DFT results

At the r2SCAN level, scandium magnesium zirconium oxide (Sc2MgZrO) (space group P4/mmm) shows a formation energy of -1.25 eV/atom.
According to r²SCAN+U shifted to the HSE06 gap, FrMnMo2O8 (space group C2/m) has a refractive index at 589 nm (at 11° from a) of 1.84, a refractive index at 589 nm (at 10° from c) of 1.89 and a refractive index at 589 nm (along b) of 1.89.
According to r2SCAN, dysprosium manganese silicide (Dy2Mn3Si5) (space group P4/mnc) has a states at the Fermi level per eV per atom of its element (Dy 5d) of 0.38, a states at the Fermi level per eV per atom of its element (Mn 3d) of 0.71 and a states at the Fermi level per eV per atom of its element (Si 3p) of 0.14.
At the HSE06 level, C6H14Cl5MoN2O2 (space group P-1) shows a theoretical least direct gap of 2.98 eV.
According to r2SCAN, MgCuAl intermetallic (space group Cmcm) has a reflectance (450 nm) of 71 %, a reflectance (550 nm) of 68 %, a reflectance (633 nm) of 67 % and a reflectance (650 nm) of 66 %.
At the r²SCAN+rVV10 level, lanthanum yttrium selenide (La4YSe7) (space group Cm) shows a formation energy of -2.29 eV/atom.
According to r²SCAN+rVV10, Na3N (sodium nitride) (space group Pm-3m) has an elastic constant (C11) of 61.4 GPa, an elastic constant (C12) of 5.4 GPa and an elastic constant (C44) of 7.1 GPa.
According to HSE06, C30H32Cl2Cu2N6O2S2 (space group C2/m) has a theoretical least direct gap of 2.60 eV and a theoretical band gap with spin-orbit coupling of 2.52 eV.
At the r2SCAN level, GdPt2Sn intermetallic (space group P6_3/mmc) shows a field gradient Vzz (Gd) of -7.84 ×10²¹ V/m², a field gradient's asymmetry (Gd) of 0.00, a quadrupole coupling size (Gd) of 241 MHz, a highest NQR line (Gd) of 120 MHz, a field gradient Vzz (Sn) of 17.6 ×10²¹ V/m² and a field gradient's asymmetry (Sn) of 0.00.
According to r2SCAN, CrCoRh6 (space group P4/mmm) has a plasma frequency of 5.67 eV, a rms Fermi velocity of 4.28 ×10⁵ m/s, a resistivity times mean free path of 7.05 ×10⁻¹⁶ Ω m², a lowest plasma frequency of 5.66 eV, a highest plasma frequency of 5.67 eV and a resistivity times mean free path along best axis of 6.94 ×10⁻¹⁶ Ω m².
At the r2SCAN level, LaNi3Ga2 (space group P6/mmm) shows a reflectance (450 nm) of 49 %, a reflectance (550 nm) of 54 %, a reflectance (633 nm) of 60 % and a reflectance (650 nm) of 61 %.
At the r2SCAN level, ScCuAl intermetallic (space group Imma) shows a unscreened plasma energy of free electrons of 4.26 eV, a least unscreened plasma energy over polarisations of 4.08 eV, a lowest plasmon of 14.58 eV, a plasmonic quality −ε1/ε2 at 633 nm of 0.54, a sunlight absorbed by an opaque piece of 38 % and a daylight through a 10 nm film of 38 %.
According to r2SCAN, Nb5Mo4Ru (space group P4/mmm) has a colour CIELAB (L*) of 81, a colour CIELAB (a*) of 2, a colour CIELAB (b*) of 3 and a colour CIELAB (C*) of 3.
At the HSE06 level, C5H4ClNO2 (space group P21/c) shows a theoretical band gap of 3.71 eV.
At the r2SCAN level, CePuN2 (space group R-3m) shows a sizes of spin moments (with spin-orbit coupling, Ce) of 0.06 μB, a sizes of spin moments (with spin-orbit coupling, Pu) of 4.10 μB and a sizes of spin moments (with spin-orbit coupling, N) of 0.13 μB.
At the HSE06 level, TlVHCl6 (space group P1) shows a theoretical least direct gap of 2.41 eV and a theoretical band gap with spin-orbit coupling of 2.34 eV.
At the r²SCAN+rVV10 level, ZrTe6Cl6 (space group Pbcm) shows an electrons per atom (filled shells, Zr 4d) of 2.4, an electrons per atom (filled shells, Te 5s) of 1.9, a band centre from the valence band top (filled shells, Te 5s) of -10.97 eV, an electrons per atom (filled shells, Te 5p) of 3.8, a band centre from the valence band top (filled shells, Te 5p) of -2.72 eV and an electrons per atom (filled shells, Cl 3p) of 5.5.
According to r2SCAN, Ta4Mo3 intermetallic (space group R-3m) (remark: metallic, and in good metals electrons carry most of the heat) has an electronic thermal conductivity by Wiedemann Franz at 300 K of 68 W/(m K), a bulk over shear modulus of 3.30, a longitudinal sound speed of 4.79 km/s, a transverse sound speed of 2.23 km/s, a mean sound speed of 2.51 km/s, a Debye temperature of 291 K and a minimum lattice thermal conductivity of 0.78 W/(m K).
According to HSE06, K2PbZnCl6 (space group R-3) has a theoretical band gap of 4.09 eV.
At the r2SCAN level, europium silver molybdenum oxide (EuAgMo2O8) (space group I-4) shows a nearest neighbours (Mo–O) of 1.78 Å, a nearest neighbours (Eu–O) of 2.43 Å and a nearest neighbours (Ag–O) of 2.49 Å.
At the r2SCAN level, Ni2PdSn intermetallic (space group Fm-3m) shows a states at the Fermi level per eV per atom of its element (Ni 3d) of 0.66, a states at the Fermi level per eV per atom of its element (Pd 4d) of 0.30, a states at the Fermi level per eV per atom of its element (Sn 5s) of 0.049 and a states at the Fermi level per eV per atom of its element (Sn 5p) of 0.34.
At the r²SCAN shifted to the HSE06 gap level, zinc indium tin oxide (ZnIn2SnO6) (space group R3) shows a refractive index at long wavelengths of 1.99, an electronic permittivity of 3.96, a refractive index at 589 nm of 2.04, a birefringence at long wavelengths of 0.041, a birefringence at 589 nm of 0.042 and a Abbe number of 25.
At the r2SCAN level, MgPtCuIn intermetallic (space group F-43m) shows a mean Bader basin volume (Mg) of 5.5 Å³, a mean Bader basin volume (Pt) of 26.4 Å³, a mean Bader basin volume (Cu) of 15.9 Å³ and a mean Bader basin volume (In) of 17.1 Å³.
At the r2SCAN level, Pt5GaSn intermetallic (space group P4/mmm) shows a width of hyperbolic range of 0.00 eV and a mean interband ε2 from 800 to 2500 nm of 39.
At the r2SCAN level, V7Ru (space group Im-3m) shows a unscreened plasma energy of free electrons of 6.03 eV, a lowest plasmon of 10.65 eV, a sunlight absorbed by an opaque piece of 35 %, a daylight through a 10 nm film of 15 % and a mean interband ε2 from 800 to 2500 nm of 34.
At the r²SCAN shifted to the HSE06 gap level, SrBi15Ti12O48 (space group P1) shows a refractive index at 589 nm (at 40° from c) of 2.47, a refractive index at 589 nm (at 45° from b) of 2.56 and a refractive index at 589 nm (at 45° from a) of 2.60.
At the r²SCAN+rVV10 level, Na2Y2HfSe6 (space group C2/m) shows an energy above hull of 25 meV/atom, a cohesive energy of 4.92 eV/atom, a density of 5.06 g/cm³ and a formation energy with spin-orbit coupling of -1.846 eV/atom.
At the r2SCAN level, lanthanum palladium silicide (LaPd3Si) (space group P4mm) shows a unscreened plasma energy of free electrons of 4.24 eV, a least unscreened plasma energy over polarisations of 3.93 eV, a plasmonic quality −ε1/ε2 at 633 nm of 0.37, a sunlight absorbed by an opaque piece of 41 %, a daylight through a 10 nm film of 33 % and a mean interband ε2 from 800 to 2500 nm of 34.
According to r²SCAN+U, calcium nickel oxide (CaNi4O8) (space group R-3m) has a field gradient Vzz (Ca) of -6.59 ×10²¹ V/m², a field gradient's asymmetry (Ca) of 0.00, a quadrupole coupling size (Ca) of 6.50 MHz and a highest NQR line (Ca) of 1.39 MHz.
According to r²SCAN+U+rVV10 shifted to the HSE06 gap, Na2MnI2Cl2 (space group C2/m) has a refractive index at long wavelengths of 1.85, an electronic permittivity of 3.41, a refractive index at 589 nm of 1.89, a birefringence at long wavelengths of 0.080, a birefringence at 589 nm of 0.095 and a Abbe number of 27.
According to r2SCAN, calcium palladium gold nitride (Ca6Pd2AuN) (space group P2_1/c) has a theoretical band gap with spin-orbit coupling of 0.00 eV.
According to r2SCAN, Y2Pd3AgAl4 (space group P-4m2) has a plasma frequency of 5.07 eV, a rms Fermi velocity of 5.26 ×10⁵ m/s, a resistivity times mean free path of 11.0 ×10⁻¹⁶ Ω m², a lowest plasma frequency of 3.81 eV, a highest plasma frequency of 5.59 eV and a resistivity times mean free path along best axis of 9.14 ×10⁻¹⁶ Ω m².